DFT results

(CH3)2NNH2(a) → N(CH3)2(a) + NH2(a) on Ir(111) precovered with 7.8 × 10¹⁴ CO/cm² (1.03 nm² cell) was studied in harmonic transition-state theory on RPBE//rev-vdW-DF2 (remark: the layer rearranges into a higher form than its reference, and a lower one may exist; any barrier to entering the layer is left out; may be too fast, as any rise to the separated fragments isn't counted), where its base-10 logarithm of the reaction probability per incident gas molecule at 300 °C, if not blocked by the layer equals -21.8.
Within harmonic transition-state theory on RPBE//rev-vdW-DF2, the surface reaction Si2Cl6(ads) → 2 SiCl3(ads) on Si-terminated C54-TiSi2(111) with 3.7 CH3CH(CH3)O per nm² coadsorbed (1.36 nm² cell) (remark: the barrier may be too high, as the path starts above the reactants' lowest state; the surface itself rearranges; the layer rearranges into a higher form than its reference, and a lower one may exist; only an estimate, as no saddle converged; may be too fast, as any rise to the separated fragments isn't counted) is found to have a base-10 logarithm of the reaction probability per incident gas molecule at 300 °C, if not blocked by the layer of -33.3.
the surface reaction Si2Cl6(ads) → SiCl2SiCl3(ads) + Cl(ads) on CoSi(100) (Co/Si termination, Co precoverage 20.5 nm⁻²) (1.17 nm² cell) was studied in harmonic transition-state theory on rev-vdW-DF2 (remark: this method missed its lab check on clean surfaces' barriers; may be too fast, as any rise to the separated fragments isn't counted; further bonds break past the saddle), where its log10 of the reactive sticking coefficient at 300 °C equals 0.0.
Within harmonic transition-state theory on RPBE//rev-vdW-DF2, the dissociation of adsorbed AlH(CH3)2 into adsorbed Al(CH3)2 and H on Al/Ni-terminated NiAl(110) at a preadsorbed Ni coverage of 22.4 nm⁻² (0.94 nm² cell) is found to have a log10 of the reactive sticking coefficient at 300 °C of 0.0.
the reaction SiHCl3* → SiCl3* + H* on Si-terminated tetragonal MoSi2(112) precovered with 1.8 C6H6 per nm² (1.65 nm² cell) was studied in harmonic transition-state theory on rev-vdW-DF2 (remark: this method missed its lab check on clean surfaces' barriers; any barrier to entering the layer is left out; only an estimate, as no saddle converged; may be too fast, as any rise to the separated fragments isn't counted), where its base-10 logarithm of the reaction probability per incident gas molecule at 300 °C, if not blocked by the layer equals -2.7.
*CH3CH2I → *C2H5 + *I on (CH3)3CN*-precovered Mo(110), 2.9 (CH3)3CN* nm⁻² (1.75 nm² cell) was studied in harmonic transition-state theory on RPBE//rev-vdW-DF2 (remark: any barrier to entering the layer is left out), where its base-10 logarithm of the reaction probability per incident gas molecule at 300 °C, if not blocked by the layer equals -13.0.
the reaction NiCl2* → NiCl* + Cl* on Ni-terminated δ-Ni2Si(100) (axes b < a < c) precovered with 5.7 Cl per nm² (1.05 nm² cell) was studied in harmonic transition-state theory on RPBE//rev-vdW-DF2 (remark: the saddle has no imaginary mode on a rigid slab), where its base-10 logarithm of the reaction probability per incident gas molecule at 300 °C, if not blocked by the layer equals 0.0.
Within harmonic transition-state theory on rev-vdW-DF2, the reaction O2* → 2 O* on Ru(0001) precovered with 3.1 Me-amd per nm² (1.59 nm² cell, Me-amd: N,N'-dimethylacetamidinate) (remark: this method missed its lab check on clean surfaces' barriers; any barrier to entering the layer is left out) is found to have a base-10 logarithm of the reaction probability per incident gas molecule at 300 °C, if not blocked by the layer of 0.0.